DFT results

Formula  Space group  Method  Result
hafnium titanium tin nitride Hf₂Ti₄Sn₃N₃  C2/c, #15  r2SCAN  electrons per atom (filled shells, Sn 5p) 2.8; band centre from the Fermi level (filled shells, Sn 5p) -3.91 eV; electrons per atom (filled shells, N 2p) 4.1; band centre from the Fermi level (filled shells, N 2p) -5.78 eV
Ca₂SbAs₂  P4/mbm, #127  r2SCAN+rVV10  electrons per atom (filled shells, As 4p) 4.3; band centre from the Fermi level (filled shells, As 4p) -2.02 eV
yttrium americium oxide Y₆AmO₁₂  R3̄, #148  r2SCAN  electrons per atom (filled shells, Y 4d) 1.2; band centre from the valence band top (filled shells, Y 4d) -2.31 eV; electrons per atom (filled shells, Am 6d) 1.5; band centre from the valence band top (filled shells, Am 6d) -3.45 eV; electrons per atom (filled shells, Am 5f) 5.7; band centre from the valence band top (filled shells, Am 5f) -1.65 eV
beta-chromium(II) diphosphate  -  r2SCAN+U  electrons per atom (filled shells, Cr 3d) 4.4; band centre from the valence band top (filled shells, Cr 3d) -1.50 eV; electrons per atom (filled shells, P 3p) 0.9; band centre from the valence band top (filled shells, P 3p) -7.62 eV; electrons per atom (filled shells, O 2p) 4.9; band centre from the valence band top (filled shells, O 2p) -5.52 eV
intermetallic FeCoSn₂  P2/m, #10  r2SCAN  electrons per atom (filled shells, Sn 5p) 2.8; band centre from the Fermi level (filled shells, Sn 5p) -3.76 eV
UGeH  Cmcm, #63  r2SCAN  electrons per atom (filled shells, U 6d) 2.5; band centre from the Fermi level (filled shells, U 6d) -3.66 eV; electrons per atom (filled shells, U 5f) 3.1; band centre from the Fermi level (filled shells, U 5f) -0.66 eV; electrons per atom (filled shells, Ge 4s) 1.2; band centre from the Fermi level (filled shells, Ge 4s) -8.94 eV
Ru₂Y₂Ge₂C  C2/m, #12  r2SCAN  electrons per atom (filled shells, Y 4d) 2.0; band centre from the Fermi level (filled shells, Y 4d) -2.73 eV; electrons per atom (filled shells, Ru 4d) 7.3; band centre from the Fermi level (filled shells, Ru 4d) -3.09 eV; electrons per atom (filled shells, Ge 4s) 1.3; band centre from the Fermi level (filled shells, Ge 4s) -9.32 eV
lanthanum indium germanide La₂InGe₂  P4/mbm, #127  r2SCAN  electrons per atom (filled shells, La 5d) 2.1; band centre from the Fermi level (filled shells, La 5d) -2.22 eV; electrons per atom (filled shells, La 4f) 0.2; band centre from the Fermi level (filled shells, La 4f) -1.53 eV; electrons per atom (filled shells, In 5s) 1.2; band centre from the Fermi level (filled shells, In 5s) -5.20 eV
strontium magnesium chloride SrMg₃Cl₈  R3̄m, #166  r2SCAN+rVV10  electrons per atom (filled shells, Cl 3p) 5.8; band centre from the valence band top (filled shells, Cl 3p) -1.32 eV
lithium iron oxide Li₇Fe₅O₁₂  C2, #5  r2SCAN+U  electrons per atom (filled shells, Fe 3d) 5.7; band centre from the valence band top (filled shells, Fe 3d) -5.73 eV; electrons per atom (filled shells, O 2p) 5.2; band centre from the valence band top (filled shells, O 2p) -2.69 eV
Zr6AgSb2  P-62m  r2SCAN  electrons per atom (filled shells, Zr 4d) 3.1; band centre from the Fermi level (filled shells, Zr 4d) -1.54 eV; electrons per atom (filled shells, Ag 4d) 9.5; band centre from the Fermi level (filled shells, Ag 4d) -5.86 eV; electrons per atom (filled shells, Sb 5s) 1.5; band centre from the Fermi level (filled shells, Sb 5s) -10.19 eV
zirconium palladium aluminum antimonide Zr₂Pd₂AlSb  I4̄2d, #122  r2SCAN  electrons per atom (filled shells, Sb 5s) 1.5; band centre from the valence band top (filled shells, Sb 5s) -9.93 eV; electrons per atom (filled shells, Sb 5p) 3.7; band centre from the valence band top (filled shells, Sb 5p) -3.22 eV
C16H13ClFN3O2S  P-1  r2SCAN+rVV10  electrons per atom (filled shells, N 2p) 3.3; band centre from the valence band top (filled shells, N 2p) -4.35 eV; electrons per atom (filled shells, S 3p) 1.4; band centre from the valence band top (filled shells, S 3p) -7.69 eV; electrons per atom (filled shells, Cl 3p) 5.0; band centre from the valence band top (filled shells, Cl 3p) -3.61 eV
silver tantalum sulfide AgTaS₃  Pnma, #62  r2SCAN  electrons per atom (filled shells, Ag 4d) 9.7; band centre from the valence band top (filled shells, Ag 4d) -3.48 eV; electrons per atom (filled shells, Ta 5d) 3.6; electrons per atom (filled shells, S 3p) 4.6; band centre from the valence band top (filled shells, S 3p) -2.84 eV
copper cadmium vanadium oxide CuCd₂V₂O₈  P1̄, #2  r2SCAN+U  electrons per atom (filled shells, Cu 3d) 9.2; band centre from the valence band top (filled shells, Cu 3d) -3.39 eV; electrons per atom (filled shells, Cd 4d) 9.9; band centre from the valence band top (filled shells, Cd 4d) -6.46 eV; electrons per atom (filled shells, V 3d) 2.9; band centre from the valence band top (filled shells, V 3d) -3.34 eV
scandium bismuth phosphide Sc₇BiP₅  Cmcm, #63  r2SCAN  electrons per atom (filled shells, Sc 3d) 1.8; band centre from the Fermi level (filled shells, Sc 3d) -2.56 eV; electrons per atom (filled shells, Bi 6s) 1.7; band centre from the Fermi level (filled shells, Bi 6s) -11.25 eV; electrons per atom (filled shells, Bi 6p) 4.0; band centre from the Fermi level (filled shells, Bi 6p) -2.78 eV